Simulation summary

amorphous InGaZnO4 of low density (5.53 g/cm³), O atom (bonded to 1 In and 2 Zn; 3.50 Å from the defect) at an O vacancy holding one H (charge -1; as H on metal; the missing O was bonded to 1 Ga and 3 Zn; nearest metals Zn at 2.0 Å, Ga at 2.2 Å, Zn at 2.5 Å, Zn at 2.5 Å and Zn at 2.7 Å) | r2SCAN (remark: such values missed their lab check; a learned potential made the glass; it may ionize in a larger cell; metals trap two of the electrons, and in HSE06 such forms are almost never as stable as charge +1; the sign means little, as η is near 1) | electric quadrupole coupling constant C_Q of the O-17 nucleus: 4.64 MHz | asymmetry parameter of the nuclear quadrupole interaction: 0.90